Simulation summary

Ga replacing Al near the interface of an amorphous Al₂O₃ layer on amorphous InGa₃Zn₂O₈, within a-Al₂O₃, 0.8 Å beyond interface 1, first shell of 6 O
functional: r²SCAN
remark: one site in one model; shallow levels aren't counted
charge state stable throughout the band gap of amorphous InGa₃Zn₂O₈: 0.00 e